{"formula": "Sc2BiAlO6", "sg": "R3", "xc": "DFT-PBE", "calculated band gap E_g [eV]": 2.60}
{"formula": "CaSnO3", "sg": "R3m", "case": "at 16 GPa", "lab value": "CaSnO3 (perovskite, Pnma) at ambient pressure: optical gap = 4.44 eV", "xc": "DFT-PBE", "calculated band gap E_g [eV]": 2.93}
{"formula": "GeSi3C4", "sg": "Cm", "xc": "DFT (r2SCAN)", "calculated band gap E_g [eV]": 2.65}
{"formula": "AlB3N3P", "sg": "Pmm2", "xc": "GW (G₀W₀@PBEsol)", "calculated band gap E_g [eV]": 2.35}
{"formula": "Ga2AlPAs2", "sg": "I-4m2", "case": "biaxially strained by +3% in the (001) plane, cell otherwise fixed", "xc": "GW (G₀W₀@PBEsol)", "calculated band gap E_g [eV]": 1.25}
{"formula": "InGaAlP3", "sg": "Cm", "case": "+1.5% (100) biaxial strain", "xc": "GW (G₀W₀@PBE)", "calculated band gap E_g [eV]": 1.99}
{"formula": "ordered W0.5Mo0.5Te2", "sg": "P21/m", "case": "+4.5% [100] uniaxial strain, lateral dimensions fixed", "xc": "DFT-PBEsol", "calculated band gap E_g [eV]": 0.00}
{"formula": "PbGeSSe", "sg": "Pmc21", "case": "using the SnGeSSe cell parameters", "xc": "DFT-PBEsol", "calculated band gap E_g [eV]": 0.56}
{"formula": "Bi2RuGaO6", "sg": "P4/mmm", "case": "pressure: 8 GPa", "xc": "HSEsol", "calculated band gap E_g [eV]": 0.00}
{"formula": "In3GaN3As", "sg": "P3m1", "case": "+3% shear strain between [0001] and [11-20]", "xc": "DFT-PBEsol", "calculated band gap E_g [eV]": 0.00}
{"formula": "AuVO2", "sg": "R-3m", "case": "uniaxially strained by +2.25% along [0001]", "xc": "rVV10", "calculated band gap E_g [eV]": 0.00}
{"formula": "CdZn5S6", "sg": "P3m1", "case": "biaxially strained by +3% in the (0001) plane, cell otherwise fixed", "xc": "PBE+D3", "calculated band gap E_g [eV]": 1.66}
{"formula": "Ta3C2Si", "sg": "P-3m1", "xc": "DFT-PBEsol", "calculated band gap E_g [eV]": 0.00}
{"formula": "Cd2AsI", "sg": "P3m1", "case": "on the lattice of Hg2AsI", "xc": "DFT-PBEsol", "calculated band gap E_g [eV]": 0.00}
{"formula": "PbAl2TiO6", "sg": "I-42m", "case": "pressure: 10 GPa", "xc": "DFT (r2SCAN)", "calculated band gap E_g [eV]": 0.95}
{"formula": "Pb2Cd3ZnSe6", "sg": "P4/mmm", "case": "pressure: 0.5 GPa", "xc": "DFT-PBEsol", "calculated band gap E_g [eV]": 0.00}
{"formula": "In2Ga2S3Se", "sg": "P3m1", "case": "+1% (0001) biaxial strain", "xc": "HSE06@PBE", "calculated band gap E_g [eV]": 1.39}
{"formula": "rhombohedral CdSnO3", "case": "-0.5% (0001) biaxial strain", "lab value": "unstrained CdSnO3 (ilmenite, R-3): band gap = 3.07 eV", "xc": "HSE06@PBE", "calculated band gap E_g [eV]": 2.73}
{"formula": "ZrPdS4", "sg": "P2/m", "case": "-1.2% biaxial strain in the (100) plane", "xc": "B3LYP", "calculated band gap E_g [eV]": 1.10}
{"formula": "AgAsO2", "sg": "C2", "case": "uniaxially strained by +1% along [001]", "xc": "HSE06@PBE", "calculated band gap E_g [eV]": 3.56}
{"formula": "Bi2Sb2SeTe5", "sg": "R3m", "case": "-2.25% (0001) biaxial strain", "xc": "r2SCAN+D3(BJ)", "calculated band gap E_g [eV]": 0.29}
{"formula": "wurtzite AlAs", "case": "+3.6% (10-10) biaxial strain", "lab value": "unstrained AlAs (sphalerite, F-43m): band gap = 2.23 eV (298 K)", "xc": "GW (G₀W₀@PBE)", "calculated band gap E_g [eV]": 1.84}
{"formula": "Cs2BaSnBr2Cl4", "sg": "I4/mmm", "xc": "DFT (LDA)", "calculated band gap E_g [eV]": 3.08}
{"formula": "Sb2Te3", "case": "isolated sheet", "xc": "PBE+D4", "calculated band gap E_g [eV]": 0.77}